Simulation summary

PBE0 gives Sr(Zr)–Si(Zr) in monoclinic ZrO2 (remark: the host may rearrange around Si_Zr–Sr_Zr(0)) a (0/2−) charge transition level above the VBM of 1.98 eV.
RPA+ on HSE06's orbitals predicts that diffusion of the N(O)-V(O) complex in hexagonal La2O3 (1+ charge state) (remark: this method missed its lab check) has a migration energy within the (0 0 1) plane of 0.87 eV.
r²SCAN gives TlNO3-III (100) (Pnma) (outermost layer O, subsurface O and NO2) a theoretical band gap at the surface of 3.09 eV.
r2SCAN with HSE06 band edges predicts that F on S's site in Nd10S19 (P42/n) (site 8g at 0.05 0.15 0.56, in the growth that favours it most) has a charge-state +1 formation energy (E_F at the VB maximum) of 0.70 eV and a charge-state 0 formation energy (E_F at the VB maximum) of 1.87 eV.
r²SCAN gives interstitial vanadium diffusion in 3C-SiC (2+ charge state, unpaired electrons: 3) (remark: If the spin changes on the way, to 1 unpaired electrons, the barrier in r2SCAN could be as low as 2.49 eV; If the spin changes on the way, to 1 unpaired electrons, the barrier in HSE06 could be as low as 2.58 eV; this method missed its lab check) a ΔE_m for three-dimensional migration of 2.89 eV.
r²SCAN gives V(Li)^{0} in monoclinic LiNb3O8 (P2_1/c) (Li-rich) an energy of formation of 5.82 eV.
HSE gives the (11-1) surface of petedunnite (CaZnSi2O6) (C2/c) (ending in Si over 2 O, from the bulk band edges) an ionisation energy of 7.86 eV.
r2SCAN with HSE06 band edges gives Gd on Th's site in Th2O(PO4)2 (Cmce) a PL FWHM (300 K, electron capture, initial charge 0) of 0.80 eV.
DD-RSH-CAM predicts that Sb(Te) in orthorhombic AgIn2SbTe2 (Cmc2_1) has a (0/−) charge transition level above the VBM of 0.07 eV and a (0/−) charge transition level below the CBM of 0.48 eV.
HSE predicts that hexagonal Ba3FeN3 (0001) (P6_3/m) (outermost layer Ba3FeN3, subsurface Ba3FeN3, from the bulk band edges) has an EA of 1.71 eV.
r²SCAN gives P on Si's site next to interstitial O in beta-Si3N4 (P63/m) an association energy for (P(Si)–O(i))^{+} formed from P(Si)^{+} + O(i)^{0} (positive if bound) of -0.13 eV and an association energy for (P(Si)–O(i))^{0} formed from P(Si)^{+} + O(i)^{-} (positive if bound) of 1.17 eV.
r²SCAN gives orthorhombic Sc3P (100) (Pnma) (outermost layer Sc, subsurface P) a displacement of surface scandium atoms away from the middle of the slab of -0.18 Å.
HSE predicts that In(Si)–As(Si) in Si has an association energy for Fermi level at the valence band maximum (positive if bound) of 0.67 eV, an association energy for Fermi level in the middle of the gap (positive if bound) of 0.81 eV, an association energy for Fermi level at the conduction band minimum (positive if bound) of 0.81 eV and an association energy for neutral pair from neutral constituents (positive if bound) of 1.81 eV.
r²SCAN gives monoclinic YAg3P2S8 (001) (C2/c) (outermost layer S, subsurface 2 S, P and S) a displacement of surface sulfur atoms away from the middle of the slab of -0.48 Å.
r2SCAN with HSE06 band edges predicts that Si(Al) in Lu3Al5O12 garnet (site 24d at 0.38 0 0.25, in the growth that favours it most) (remark: further charges may be stable) has a charge-state +1 formation energy (E_F at the VB maximum) of -4.41 eV and a charge-state -1 formation energy (E_F at the VB maximum) of 8.57 eV.
r2SCAN with HSE06 band edges gives F(S) in tetragonal Ag2HgSiS4 (I-42m) (in the growth that favours it most) a charge-state +1 formation energy (E_F at the VB maximum) of -0.12 eV, a charge-state 0 formation energy (E_F at the VB maximum) of 1.36 eV and a charge-state -1 formation energy (E_F at the VB maximum) of 2.11 eV.